First-principles data

r2SCAN+rVV10 predicts that rhombohedral g-tricarbon tetranitride has a magnetization M of 0.00 μB per atom.

r2SCAN+rVV10 gives KTlTe2 (space group R-3m) a magnetization M of 0.00 μB per atom.

r2SCAN+rVV10 gives Ge1 Mg2 N2 Na1 (space group P21/m) a magnetization M of 0.00 μB per atom.

DFT-PBEsol predicts that Nb4 Ru1 Sb4 (space group I4/m) has a magnetization M of 0.00 μB per atom.

DFT (r2SCAN) gives Be1 Li1 Ni2 (space group Fm-3m) a magnetization M of 0.00 μB per atom.

DFT (r2SCAN) gives SrGa4As4 (space group P-3m1) a magnetization M of 0.00 μB per atom.

r2SCAN+U gives LiCuO (space group I4/mmm) a magnetization M of 0.00 μB per atom.

DFT (r2SCAN) gives lanthanum(III) phosphate (LaPO4) (space group I41/a) a magnetization M of 0.00 μB per atom.

DFT (r2SCAN) predicts that F1 Lu1 O3 Te1 (space group P21/m) has a magnetization M of 0.00 μB per atom.

r2SCAN+rVV10 gives In2SiS3 (space group P-1) a magnetization M of 0.00 μB per atom.

DFT (r2SCAN) gives distrontium stannate (Sr2SnO4) (space group Cmce) a magnetization M of 0.00 μB per atom.

DFT (r2SCAN) predicts that PdGa2Al3 (space group I4cm) has a magnetization M of 0.00 μB per atom.

DFT (r2SCAN) gives TiTaH7As4O18 (space group P1) a magnetization M of 0.00 μB per atom.

DFT-PBE gives SrCd6Bi (space group P4/mmm) a magnetization M of 0.00 μB per atom.

DFT-PBE predicts that Be1 Pb2 Zr6 (space group P-62m) has a magnetization M of 0.00 μB per atom.

DFT-PBEsol predicts that Cu1 Ga1 Pd1 Pt1 (space group P4/nmm) has a magnetization M of 0.00 μB per atom.

hybrid DFT (HSE06) gives silver indium ditelluride (AgInTe2) (space group P-4m2) a magnetization M of 0.00 μB per atom.

DFT (r2SCAN) gives B2 Mg3 Rh5 (space group P4/mbm) a magnetization M of 0.00 μB per atom.

DFT (r2SCAN) predicts that half-Heusler niobium iron antimonide has a magnetization M of 0.00 μB per atom.

DFT (r2SCAN) predicts that As2 Cu2 Na1 Y1 (space group P-3m1) has a magnetization M of 0.00 μB per atom.

r2SCAN+rVV10 gives SrPt2Ge2 (space group P4/nmm) a magnetization M of 0.00 μB per atom.

DFT (r2SCAN) predicts that Pt1 Sr2 (space group Fm-3m) has a magnetization M of 0.00 μB per atom.

DFT-PBE gives Cu1 H3 Na1 (space group Pm-3m) a magnetization M of 0.00 μB per atom.

r2SCAN+rVV10 predicts that AgGaTeSe (space group Cc) has a magnetization M of 0.00 μB per atom.